Simulation summary

compound & case & theory & remark & C_Q (e²qQ/h) of ¹⁷O [MHz] & asymmetry parameter of the nuclear quadrupole interaction \\
\hline
low-density amorphous InGaZnO4 (5.53 g/cm³) & O atom (bonded to 2 Ga at 1.77 to 1.78 Å), quenched sample no. 7, free of defects & r2SCAN meta-GGA & such values missed their lab check; a learned potential made the glass & 5.01 & 0.82 \\